* LiFeC2O6 (R-3): AM05 (remark: not the ground state) net moment 0.50 μB per atom
* YNi₂O₆ (P3̄1m): LDA net moment 0.00 μB per atom